First-principles data

PbNpIrO6 [P-31c] by r2SCAN meta-GGA => nearest-neighbour Ir–O distance 2.00 angstrom, nearest-neighbour Np–O distance 2.09 angstrom, nearest-neighbour Pb–O distance 2.52 angstrom
K6InBi3 [P-1] by r2SCAN+rVV10 => nearest-neighbour In–Bi distance 2.89 angstrom, nearest-neighbour K–Bi distance 3.52 angstrom
GdHICl [P-3m1] by r2SCAN+rVV10 => nearest-neighbour Gd–H distance 2.26 angstrom, nearest-neighbour Gd–Cl distance 2.82 angstrom, nearest-neighbour H–I distance 3.10 angstrom
Bi3GaO6 [P2_1/c] by r2SCAN meta-GGA => nearest-neighbour Ga–O distance 2.00 angstrom, nearest-neighbour Bi–O distance 2.19 angstrom
Mg5Pd [Pmma] by r2SCAN meta-GGA => nearest-neighbour Mg–Pd distance 2.73 angstrom
RbRu(NH3)6(ClO4)2Cl2 [R-3] by r2SCAN+rVV10 => nearest-neighbour N–H distance 1.02 angstrom, nearest-neighbour O–Cl distance 1.45 angstrom, nearest-neighbour Ru–N distance 2.11 angstrom, nearest-neighbour H–Cl distance 2.35 angstrom, nearest-neighbour Rb–O distance 2.90 angstrom
BaZnAl [Cmcm] by r2SCAN+rVV10 => nearest-neighbour Zn–Al distance 2.59 angstrom, nearest-neighbour Ba–Zn distance 3.36 angstrom
ScCoZn2 [Cmcm] by r2SCAN meta-GGA => nearest-neighbour Co–Zn distance 2.47 angstrom, nearest-neighbour Sc–Co distance 2.57 angstrom
Sr2IrZn3Ga4 [P-4m2] by r2SCAN meta-GGA => nearest-neighbour Ir–Ga distance 2.52 angstrom, nearest-neighbour Zn–Ga distance 2.52 angstrom, nearest-neighbour Sr–Zn distance 3.29 angstrom
LaRhPtIn [P-6m2] by r2SCAN meta-GGA => nearest-neighbour Rh–In distance 2.73 angstrom, nearest-neighbour Pt–In distance 2.76 angstrom, nearest-neighbour La–Rh distance 3.10 angstrom, nearest-neighbour La–Pt distance 3.11 angstrom
HfCoGe [P-62m] by r2SCAN meta-GGA => nearest-neighbour Co–Ge distance 2.46 angstrom, nearest-neighbour Hf–Co distance 2.64 angstrom
Sc4Ag3Ga [R-3m] by r2SCAN meta-GGA => nearest-neighbour Sc–Ag distance 2.92 angstrom, nearest-neighbour Sc–Ga distance 2.92 angstrom
LiInAlBr5 [C2/c] by r2SCAN+rVV10 => nearest-neighbour Al–Br distance 2.31 angstrom, nearest-neighbour Li–Br distance 2.45 angstrom, nearest-neighbour In–Br distance 2.95 angstrom
Mg2IrAg [P4/mmm] by r2SCAN meta-GGA => nearest-neighbour Mg–Ag distance 2.75 angstrom, nearest-neighbour Mg–Ir distance 2.75 angstrom
C18H12O14Yb2 [P-1] by r2SCAN+rVV10 => nearest-neighbour H–O distance 0.98 angstrom, nearest-neighbour H–C distance 1.08 angstrom, nearest-neighbour C–O distance 1.25 angstrom, shortest C–C bond length 1.38 angstrom, nearest-neighbour Yb–O distance 2.20 angstrom
Ba2ZrSe4 [I4/mmm] by r2SCAN+rVV10 => nearest-neighbour Zr–Se distance 2.58 angstrom, nearest-neighbour Ba–Se distance 3.17 angstrom
MgZrNi2Sb2 [I-42d] by r2SCAN meta-GGA => nearest-neighbour Zr–Ni distance 2.59 angstrom, nearest-neighbour Ni–Sb distance 2.63 angstrom, nearest-neighbour Mg–Ni distance 2.67 angstrom
CaPtGe2Si [I4mm] by r2SCAN meta-GGA => nearest-neighbour Pt–Si distance 2.32 angstrom, nearest-neighbour Pt–Ge distance 2.51 angstrom, nearest-neighbour Ca–Si distance 3.25 angstrom
AgMnF5 [P-1] by r2SCAN+U => nearest-neighbour Mn–F distance 1.82 angstrom, nearest-neighbour Ag–F distance 2.14 angstrom
LaPdPtAl [R3m] by r2SCAN meta-GGA => nearest-neighbour Pt–Al distance 2.57 angstrom, nearest-neighbour Pd–Al distance 2.62 angstrom, nearest-neighbour La–Pt distance 3.15 angstrom
YNi(SO4)(OH)3 [Pnma] by r2SCAN+U => nearest-neighbour H–O distance 0.97 angstrom, nearest-neighbour S–O distance 1.47 angstrom, nearest-neighbour Ni–O distance 2.02 angstrom, nearest-neighbour Y–O distance 2.28 angstrom
Zr6FeSn2 [P-62m] by r2SCAN meta-GGA => nearest-neighbour Zr–Fe distance 2.62 angstrom, nearest-neighbour Zr–Sn distance 3.02 angstrom
K3Er2SbTe6 [C2/m] by r2SCAN+rVV10 => nearest-neighbour Er–Te distance 3.07 angstrom, nearest-neighbour Sb–Te distance 3.08 angstrom, nearest-neighbour K–Te distance 3.48 angstrom
Y2Sc3Sn4 [P2_1/c] by r2SCAN meta-GGA => nearest-neighbour Sc–Sn distance 2.90 angstrom, nearest-neighbour Y–Sn distance 3.06 angstrom
Na2TlSbCl6 [R3] by r2SCAN+rVV10 => nearest-neighbour Sb–Cl distance 2.60 angstrom, nearest-neighbour Na–Cl distance 2.71 angstrom, nearest-neighbour Tl–Cl distance 3.12 angstrom
C11H8Cl2N2OS [P-1] by r2SCAN+rVV10 => nearest-neighbour H–N distance 1.04 angstrom, nearest-neighbour C–H distance 1.08 angstrom, nearest-neighbour C–O distance 1.23 angstrom, nearest-neighbour C–N distance 1.31 angstrom, shortest C–C bond length 1.36 angstrom, nearest-neighbour C–S distance 1.72 angstrom
Ba2CaPuO6 [C2/m] by r2SCAN+U => nearest-neighbour Pu–O distance 2.06 angstrom, nearest-neighbour Ca–O distance 2.31 angstrom, nearest-neighbour Ba–O distance 2.70 angstrom
SrMg2Br6 [P-31m] by r2SCAN+rVV10 => nearest-neighbour Mg–Br distance 2.67 angstrom, nearest-neighbour Sr–Br distance 3.05 angstrom
C24H34N4O6 [P-1] by r2SCAN+rVV10 => nearest-neighbour H–N distance 1.02 angstrom, nearest-neighbour H–O distance 1.04 angstrom, nearest-neighbour C–H distance 1.08 angstrom, nearest-neighbour C–O distance 1.22 angstrom, nearest-neighbour C–N distance 1.34 angstrom
Mg4HfAg5 [P4/mmm] by r2SCAN meta-GGA => nearest-neighbour Mg–Ag distance 2.85 angstrom, nearest-neighbour Hf–Ag distance 2.97 angstrom
MgPd2Au [P4/mmm] by r2SCAN meta-GGA => nearest-neighbour Mg–Pd distance 2.79 angstrom, nearest-neighbour Pd–Au distance 2.79 angstrom
Ca2Pt4ZnSi3 [P-4m2] by r2SCAN meta-GGA => nearest-neighbour Pt–Si distance 2.35 angstrom, nearest-neighbour Pt–Zn distance 2.50 angstrom, nearest-neighbour Ca–Pt distance 3.18 angstrom